{"compound": "ordered Cd0.25Zn0.75Te", "space_group": "P-43m", "system": "carriers: electrons", "method": "full matrix elements in PBEsol, on HSE06's bands", "electron mobility calculated with full electron–phonon matrix elements [cm2/V·s]": 1200}